Computed values

[rev-vdW-DF2] reaction Sc(MeCp)3(g) + 3/2 [AlI3]2(g) + 3 H2(g) → Al3Sc(s) + 3 cyclo[C(CH2)CHCHCHCH](g) + 9 HI(g) (remark: this method missed its lab check, putting depositions too far uphill): reaction energy from total electronic energies = 15.06 eV, reaction free energy at 200 °C with each gas at 1 bar = 9.69 eV, reaction free energy at 300 °C with each gas at 1 bar = 8.74 eV, reaction free energy at 400 °C with each gas at 1 bar = 7.80 eV
[RPBE//rev-vdW-DF2] reaction RhCp(CO)2(g) + 1/2 chd(g) → Rh(s) + 1/2 C6H6(g) + CpH(g) + 2 CO(g), chd: 1,3-cyclohexadiene (remark: this method missed its lab check, putting depositions too far uphill): reaction energy from total electronic energies = 1.22 eV, reaction free energy at 200 °C with each gas at 1 bar = -0.25 eV, reaction free energy at 300 °C with each gas at 1 bar = -0.52 eV, reaction free energy at 400 °C with each gas at 1 bar = -0.79 eV
[RPBE//rev-vdW-DF2] reaction Mo(CH2CHCH2)Cp(CO)2(g) + 4 HCHO(g) → Mo(s) + 4 C2H2(g) + 6 CO(g) + 5 H2(g) (remark: this method missed its lab check, putting depositions too far uphill): reaction energy from total electronic energies = 11.26 eV, reaction free energy at 200 °C with each gas at 1 bar = 3.06 eV, reaction free energy at 300 °C with each gas at 1 bar = 1.63 eV, reaction free energy at 400 °C with each gas at 1 bar = 0.19 eV
[optB88-vdW//rev-vdW-DF2] reaction TiCl4(g) + 2 SiHCl3(g) + 4 H2(g) → TiSi2(s) + 10 HCl(g) (remark: this method missed its lab check, putting depositions too far uphill): reaction energy from total electronic energies = 8.36 eV, reaction free energy at 200 °C with each gas at 1 bar = 6.35 eV, reaction free energy at 300 °C with each gas at 1 bar = 5.93 eV, reaction free energy at 400 °C with each gas at 1 bar = 5.52 eV
[r²SCAN+rVV10//rev-vdW-DF2] reaction 1/5 Mo3Si(s) + MoCl4(g) → 8/5 MoCl2(s) + 1/5 SiCl4(g) (remark: this method missed its lab check, putting depositions too far uphill): reaction energy from total electronic energies = -2.20 eV, reaction free energy at 200 °C with each gas at 1 bar = -1.19 eV, reaction free energy at 300 °C with each gas at 1 bar = -0.99 eV, reaction free energy at 400 °C with each gas at 1 bar = -0.80 eV
[r²SCAN+rVV10//rev-vdW-DF2] the reaction CoCp(CO)2(g) + 2 Al(CH3)2Cl(g) + 3 H2(g) → CoAl(s) + Al(CH3)Cl2(g) + CH3CHCH2(g) + C2H4(g) + 2 CO(g) + 2 CH3(g) + CH4(g) (remark: this method missed its lab check, putting depositions too far uphill): reaction energy from total electronic energies = 2.33 eV, reaction free energy at 200 °C with each gas at 1 bar = 1.02 eV, reaction free energy at 300 °C with each gas at 1 bar = 0.71 eV, reaction free energy at 400 °C with each gas at 1 bar = 0.41 eV
[RPBE//rev-vdW-DF2] reaction 1/2 [NiCl2]2(g) + 2 SiH2I2(g) → NiSi(s) + SiCl2(g) + 2 H2(g) + 2 I2(g) (remark: this method missed its lab check, putting depositions too far uphill): reaction energy from total electronic energies = 0.95 eV, reaction free energy at 200 °C with each gas at 1 bar = -0.37 eV, reaction free energy at 300 °C with each gas at 1 bar = -0.61 eV, reaction free energy at 400 °C with each gas at 1 bar = -0.86 eV
[RPBE//rev-vdW-DF2] reaction 4 IrAl(s) + Ir(acac)3(g) → 2 Al2O3(s) + 5 Ir(s) + 39/4 C(s) + 21/4 CH4(g), acac: acetylacetonate (remark: this method missed its lab check, putting depositions too far uphill): reaction energy from total electronic energies = -13.85 eV, reaction free energy at 200 °C with each gas at 1 bar = -15.99 eV, reaction free energy at 300 °C with each gas at 1 bar = -16.34 eV, reaction free energy at 400 °C with each gas at 1 bar = -16.68 eV
[rev-vdW-DF2] reaction RuCl2(CO)3(g) + 2/3 SiH3CH3(g) → Ru(s) + 2/3 SiCl3CH3(g) + 3 CO(g) + H2(g) (remark: this method missed its lab check, putting depositions too far uphill): reaction energy from total electronic energies = 0.48 eV, reaction free energy at 200 °C with each gas at 1 bar = -1.54 eV, reaction free energy at 300 °C with each gas at 1 bar = -1.92 eV, reaction free energy at 400 °C with each gas at 1 bar = -2.30 eV
[r²SCAN+rVV10//rev-vdW-DF2] net reaction MoCl4(g) + 3SiH3N(CH3)2(g) = MoSi2(s) + SiCl4(g) + 3CH3NCH2(g) + 6H2(g) (remark: this method missed its lab check, putting depositions too far uphill): reaction energy from total electronic energies = 0.58 eV, reaction free energy at 200 °C with each gas at 1 bar = -3.26 eV, reaction free energy at 300 °C with each gas at 1 bar = -3.91 eV, reaction free energy at 400 °C with each gas at 1 bar = -4.58 eV
[RPBE//rev-vdW-DF2] the reaction IrH(PF3)4(g) + 5/2 [Al(N(CH3)2)3]2(g) → IrAl(s) + 4 AlF3(g) + 15 CH3NCH2(g) + 2 H2(g) + 4 PH3(g) (remark: this method missed its lab check, putting depositions too far uphill): reaction energy from total electronic energies = 9.53 eV, reaction free energy at 200 °C with each gas at 1 bar = -10.49 eV, reaction free energy at 300 °C with each gas at 1 bar = -14.05 eV, reaction free energy at 400 °C with each gas at 1 bar = -17.61 eV
[optB88-vdW//rev-vdW-DF2] reaction 3 Rh(acac)3(g) + 4/3 Si3H8(g) → Rh3Si4(s) + 9 CH3CCH(g) + 63/8 CH2CO(g) + 9/4 CO2(g) + 16/3 H2(g) + 45/8 H2O(g), acac: acetylacetonate (remark: this method missed its lab check, putting depositions too far uphill): reaction energy from total electronic energies = 23.22 eV, reaction free energy at 200 °C with each gas at 1 bar = 1.43 eV, reaction free energy at 300 °C with each gas at 1 bar = -2.61 eV, reaction free energy at 400 °C with each gas at 1 bar = -6.64 eV